CdMnC2O6 in R-3, no. 148 | r2SCAN+U shifted to the HSE06 gap | energy at which direct absorption first reaches 1 per micrometre 4.97 eV | calculated absorption onset energy minus bandgap 0.47 eV | energy at which direct absorption first reaches 10 per micrometre 5.98 eV | α_direct at λ = 589 nm 0.00 per μm | ideal solar conversion efficiency of a 0.5 micron thick PV cell without phonon-assisted absorption 0.0 %
VNa2RbCl6 in R3, no. 146 | r2SCAN+U+rVV10 shifted to the HSE06 gap | energy at which direct absorption first reaches 1 per micrometre 3.14 eV | calculated absorption onset energy minus bandgap 0.12 eV | energy at which direct absorption first reaches 10 per micrometre 5.62 eV | α_direct at λ = 589 nm 0.00 per μm | ideal solar conversion efficiency of a 0.5 micron thick PV cell without phonon-assisted absorption 0.9 %
V2MgCl6 in C2/m, no. 12 | r2SCAN+U+rVV10 shifted to the HSE06 gap | energy at which direct absorption first reaches 1 per micrometre 4.50 eV | calculated absorption onset energy minus bandgap 0.14 eV | energy at which direct absorption first reaches 10 per micrometre 5.62 eV | α_direct at λ = 589 nm 0.00 per μm | ideal solar conversion efficiency of a 0.5 micron thick PV cell without phonon-assisted absorption 0.0 %
BiLa3O4Br4 in Pmm2, no. 25 | r2SCAN shifted to the HSE06 gap+SOC | energy at which direct absorption first reaches 1 per micrometre 4.02 eV | calculated absorption onset energy minus bandgap 0.22 eV | energy at which direct absorption first reaches 10 per micrometre 4.25 eV | α_direct at λ = 589 nm 0.00 per μm | ideal solar conversion efficiency of a 0.5 micron thick PV cell without phonon-assisted absorption 0.0 %
SrAl2GeO6 in C2/c | r2SCAN shifted to the HSE06 gap | energy at which direct absorption first reaches 1 per micrometre 6.24 eV | calculated absorption onset energy minus bandgap 0.63 eV | energy at which direct absorption first reaches 10 per micrometre 6.93 eV | α_direct at λ = 589 nm 0.00 per μm | ideal solar conversion efficiency of a 0.5 micron thick PV cell without phonon-assisted absorption 0.0 %
Ca2TlCs2Cl7 in I4/mmm, no. 139 | r2SCAN+rVV10 shifted to the HSE06 gap | energy at which direct absorption first reaches 1 per micrometre 5.92 eV | calculated absorption onset energy minus bandgap 0.12 eV | energy at which direct absorption first reaches 10 per micrometre 6.23 eV | α_direct at λ = 589 nm 0.00 per μm | ideal solar conversion efficiency of a 0.5 micron thick PV cell without phonon-assisted absorption 0.0 %
ammineite (CuN2H6Cl2) | r2SCAN+rVV10 shifted to the HSE06 gap | energy at which direct absorption first reaches 1 per micrometre 3.49 eV | calculated absorption onset energy minus bandgap 0.15 eV | energy at which direct absorption first reaches 10 per micrometre 3.65 eV | α_direct at λ = 589 nm 0.00 per μm | ideal solar conversion efficiency of a 0.5 micron thick PV cell without phonon-assisted absorption 1.3 %
CeSCl in Pbca, no. 61 | r2SCAN+rVV10 shifted to the HSE06 gap | energy at which direct absorption first reaches 1 per micrometre 3.10 eV | calculated absorption onset energy minus bandgap 0.00 eV | energy at which direct absorption first reaches 10 per micrometre 5.08 eV | α_direct at λ = 589 nm 0.00 per μm | ideal solar conversion efficiency of a 0.5 micron thick PV cell without phonon-assisted absorption 3.2 %
C8H5BF3IO4 in P-1, no. 2 | r2SCAN+rVV10 shifted to the HSE06 gap | energy at which direct absorption first reaches 1 per micrometre 4.90 eV | calculated absorption onset energy minus bandgap 0.56 eV | energy at which direct absorption first reaches 10 per micrometre 5.12 eV | α_direct at λ = 589 nm 0.00 per μm | ideal solar conversion efficiency of a 0.5 micron thick PV cell without phonon-assisted absorption 0.0 %
TlNa2KI4 in P2/m, no. 10 | r2SCAN+rVV10 shifted to the HSE06 gap | energy at which direct absorption first reaches 1 per micrometre 4.08 eV | calculated absorption onset energy minus bandgap 0.17 eV | energy at which direct absorption first reaches 10 per micrometre 4.50 eV | α_direct at λ = 589 nm 0.00 per μm | ideal solar conversion efficiency of a 0.5 micron thick PV cell without phonon-assisted absorption 0.0 %
Cr2ScK3S6 in C2/m, no. 12 | r2SCAN shifted to the HSE06 gap | energy at which direct absorption first reaches 1 per micrometre 2.86 eV | calculated absorption onset energy minus bandgap 0.27 eV | energy at which direct absorption first reaches 10 per micrometre 2.95 eV | α_direct at λ = 589 nm 0.00 per μm | ideal solar conversion efficiency of a 0.5 micron thick PV cell without phonon-assisted absorption 5.7 %
Be2LiNaF6 in C2/c, no. 15 | r2SCAN shifted to the HSE06 gap | energy at which direct absorption first reaches 1 per micrometre 10.06 eV | calculated absorption onset energy minus bandgap 0.08 eV | energy at which direct absorption first reaches 10 per micrometre 10.81 eV | α_direct at λ = 589 nm 0.00 per μm | ideal solar conversion efficiency of a 0.5 micron thick PV cell without phonon-assisted absorption 0.0 %
Ac2SeS2 in P-3m1 | r2SCAN+rVV10 shifted to the HSE06 gap | energy at which direct absorption first reaches 1 per micrometre 3.66 eV | calculated absorption onset energy minus bandgap 0.42 eV | energy at which direct absorption first reaches 10 per micrometre 4.02 eV | α_direct at λ = 589 nm 0.00 per μm | ideal solar conversion efficiency of a 0.5 micron thick PV cell without phonon-assisted absorption 0.6 %
AgTlTeCl6 in P312, no. 149 | r2SCAN+rVV10 shifted to the HSE06 gap | energy at which direct absorption first reaches 1 per micrometre 3.26 eV | calculated absorption onset energy minus bandgap 0.28 eV | energy at which direct absorption first reaches 10 per micrometre 3.51 eV | α_direct at λ = 589 nm 0.00 per μm | ideal solar conversion efficiency of a 0.5 micron thick PV cell without phonon-assisted absorption 2.3 %
Na2Sb2C2O4F6 in C2/c, no. 15 | r2SCAN shifted to the HSE06 gap | energy at which direct absorption first reaches 1 per micrometre 4.90 eV | calculated absorption onset energy minus bandgap 0.26 eV | energy at which direct absorption first reaches 10 per micrometre 6.13 eV | α_direct at λ = 589 nm 0.00 per μm | ideal solar conversion efficiency of a 0.5 micron thick PV cell without phonon-assisted absorption 0.0 %
ErSmRb2S4 in P2/m, no. 10 | r2SCAN+rVV10 shifted to the HSE06 gap (remark: 4f levels left out) | energy at which direct absorption first reaches 1 per micrometre 3.70 eV | calculated absorption onset energy minus bandgap 0.54 eV | energy at which direct absorption first reaches 10 per micrometre 3.84 eV | α_direct at λ = 589 nm 0.00 per μm | ideal solar conversion efficiency of a 0.5 micron thick PV cell without phonon-assisted absorption 0.7 %
MnSe2O5 in Pbcn, no. 60 | r2SCAN+U shifted to the HSE06 gap | energy at which direct absorption first reaches 1 per micrometre 3.74 eV | calculated absorption onset energy minus bandgap 0.18 eV | energy at which direct absorption first reaches 10 per micrometre 5.01 eV | α_direct at λ = 589 nm 0.00 per μm | ideal solar conversion efficiency of a 0.5 micron thick PV cell without phonon-assisted absorption 0.4 %
Ca3Fr4Br10 in I4/mmm, no. 139 | r2SCAN+rVV10 shifted to the HSE06 gap | energy at which direct absorption first reaches 1 per micrometre 5.59 eV | calculated absorption onset energy minus bandgap 0.19 eV | energy at which direct absorption first reaches 10 per micrometre 6.26 eV | α_direct at λ = 589 nm 0.00 per μm | ideal solar conversion efficiency of a 0.5 micron thick PV cell without phonon-assisted absorption 0.0 %
TlCsF2 in C2/m, no. 12 | r2SCAN shifted to the HSE06 gap | energy at which direct absorption first reaches 1 per micrometre 4.86 eV | calculated absorption onset energy minus bandgap 0.13 eV | energy at which direct absorption first reaches 10 per micrometre 5.05 eV | α_direct at λ = 589 nm 0.00 per μm | ideal solar conversion efficiency of a 0.5 micron thick PV cell without phonon-assisted absorption 0.0 %
β-PbAlO4B | r2SCAN shifted to the HSE06 gap | energy at which direct absorption first reaches 1 per micrometre 4.42 eV | calculated absorption onset energy minus bandgap 0.70 eV | energy at which direct absorption first reaches 10 per micrometre 4.70 eV | α_direct at λ = 589 nm 0.00 per μm | ideal solar conversion efficiency of a 0.5 micron thick PV cell without phonon-assisted absorption 0.0 %
Na2ScBr5 in Cmcm | r2SCAN+rVV10 shifted to the HSE06 gap | energy at which direct absorption first reaches 1 per micrometre 4.36 eV | calculated absorption onset energy minus bandgap 0.22 eV | energy at which direct absorption first reaches 10 per micrometre 4.68 eV | α_direct at λ = 589 nm 0.00 per μm | ideal solar conversion efficiency of a 0.5 micron thick PV cell without phonon-assisted absorption 0.0 %
SnP2O6 in Cc | r2SCAN shifted to the HSE06 gap | energy at which direct absorption first reaches 1 per micrometre 5.20 eV | calculated absorption onset energy minus bandgap 0.26 eV | energy at which direct absorption first reaches 10 per micrometre 5.51 eV | α_direct at λ = 589 nm 0.00 per μm | ideal solar conversion efficiency of a 0.5 micron thick PV cell without phonon-assisted absorption 0.0 %
Ba2SrB2O6 in C2/m, no. 12 | r2SCAN shifted to the HSE06 gap | energy at which direct absorption first reaches 1 per micrometre 6.26 eV | calculated absorption onset energy minus bandgap 0.93 eV | energy at which direct absorption first reaches 10 per micrometre 7.05 eV | α_direct at λ = 589 nm 0.00 per μm | ideal solar conversion efficiency of a 0.5 micron thick PV cell without phonon-assisted absorption 0.0 %
CrK2Cl4 in P4/mmm, no. 123 | r2SCAN+U+rVV10 shifted to the HSE06 gap | energy at which direct absorption first reaches 1 per micrometre 5.46 eV | calculated absorption onset energy minus bandgap 0.72 eV | energy at which direct absorption first reaches 10 per micrometre 5.50 eV | α_direct at λ = 589 nm 0.00 per μm | ideal solar conversion efficiency of a 0.5 micron thick PV cell without phonon-assisted absorption 0.0 %
CsNiPdF6 in C2 | r2SCAN+U shifted to the HSE06 gap | energy at which direct absorption first reaches 1 per micrometre 2.86 eV | calculated absorption onset energy minus bandgap 0.04 eV | energy at which direct absorption first reaches 10 per micrometre 4.49 eV | α_direct at λ = 589 nm 0.00 per μm | ideal solar conversion efficiency of a 0.5 micron thick PV cell without phonon-assisted absorption 2.4 %
ScCa2SbO6 in P2_1/m, no. 11 | r2SCAN shifted to the HSE06 gap | energy at which direct absorption first reaches 1 per micrometre 5.10 eV | calculated absorption onset energy minus bandgap 0.39 eV | energy at which direct absorption first reaches 10 per micrometre 5.68 eV | α_direct at λ = 589 nm 0.00 per μm | ideal solar conversion efficiency of a 0.5 micron thick PV cell without phonon-assisted absorption 0.0 %
C16H13BrN2O3 in Cc | r2SCAN+rVV10 shifted to the HSE06 gap | energy at which direct absorption first reaches 1 per micrometre 3.34 eV | calculated absorption onset energy minus bandgap 0.14 eV | energy at which direct absorption first reaches 10 per micrometre 3.34 eV | α_direct at λ = 589 nm 0.00 per μm | ideal solar conversion efficiency of a 0.5 micron thick PV cell without phonon-assisted absorption 2.0 %
Hg2SrO2Cl2 in P2_1/c, no. 14 | r2SCAN shifted to the HSE06 gap | energy at which direct absorption first reaches 1 per micrometre 3.59 eV | calculated absorption onset energy minus bandgap 0.50 eV | energy at which direct absorption first reaches 10 per micrometre 4.46 eV | α_direct at λ = 589 nm 0.00 per μm | ideal solar conversion efficiency of a 0.5 micron thick PV cell without phonon-assisted absorption 1.4 %
MoLiK2Cl6 in R-3m, no. 166 | r2SCAN+U+rVV10 shifted to the HSE06 gap | energy at which direct absorption first reaches 1 per micrometre 3.85 eV | calculated absorption onset energy minus bandgap 0.34 eV | energy at which direct absorption first reaches 10 per micrometre 4.98 eV | α_direct at λ = 589 nm 0.00 per μm | ideal solar conversion efficiency of a 0.5 micron thick PV cell without phonon-assisted absorption 0.1 %
BaSeO3 in P21/m | r2SCAN shifted to the HSE06 gap | energy at which direct absorption first reaches 1 per micrometre 5.33 eV | calculated absorption onset energy minus bandgap 0.04 eV | energy at which direct absorption first reaches 10 per micrometre 5.82 eV | α_direct at λ = 589 nm 0.00 per μm | ideal solar conversion efficiency of a 0.5 micron thick PV cell without phonon-assisted absorption 0.0 %
CdHoRbBr6 in P-31c, no. 163 | r2SCAN+rVV10 shifted to the HSE06 gap (remark: 4f levels left out) | energy at which direct absorption first reaches 1 per micrometre 4.73 eV | calculated absorption onset energy minus bandgap 0.05 eV | energy at which direct absorption first reaches 10 per micrometre 5.09 eV | α_direct at λ = 589 nm 0.00 per μm | ideal solar conversion efficiency of a 0.5 micron thick PV cell without phonon-assisted absorption 0.0 %
C13H16O3Si in Cc, no. 9 | r2SCAN+rVV10 shifted to the HSE06 gap | energy at which direct absorption first reaches 1 per micrometre 3.91 eV | calculated absorption onset energy minus bandgap 0.01 eV | energy at which direct absorption first reaches 10 per micrometre 3.91 eV | α_direct at λ = 589 nm 0.00 per μm | ideal solar conversion efficiency of a 0.5 micron thick PV cell without phonon-assisted absorption 0.1 %